First-principles data

bare Co(0001) versus methylated amorphous SiO2 (a model of SiOCH), with 2.8 Si-CH3 and 1.4 OH per nm², initial uptake of tricarbonyl(2,3-dimethylbutadiene)ruthenium with no inhibitor, precursor at 10 Pa by transition-state theory on optB88-vdW//r²SCAN+rVV10 (no better than guessing on published processes) (remark: r2SCAN+rVV10 missed its lab check on sticking probabilities; first steps on ideal surfaces, not a film's selectivity; one patch of a glass that a learned potential made; the slab may have a lower form; this approach missed its lab check on selectivity; uptake on Co(0001) may be too high; uptake on SiOCH may be too low) => log10(R_Co(0001)/R_SiOCH) for uptake at 150 °C 10.5
HfZrO4 [Pc], Sr on Hf's site next to interstitial H, polar orthorhombic phase, Hf and Zr in alternate (001) planes, charge -3, C1 symmetry, local vibrational mode: the 2nd highest of 3 by r2SCAN meta-GGA => KE(defect H)/KE(mode) 0.96
oxygen vacancy close to the Si(001)–SiO2 interface in structural model 3, 2-coordinated site (all Si) in amorphous SiO2, 2.7 Å away from interface 1 by TASK (remark: one site in one model; one charge is only metastable; the same calculation in HSE06 missed its lab check) => ε(+1/0) − E_VBM, Si -3.76 eV
a free-standing (011) film of 8 cation layers cut from polar orthorhombic (Pca21) ZrO2, polar axis c, with 1 × (Cl⁻ added on the positive face and H⁺ added on the negative face) per 38 Å² cell by r²SCAN+rVV10 (remark: not checked against measurements) => interlayer spacing between cation layers 7 and 8 (numbered from the positively polarized surface) 1.619 Å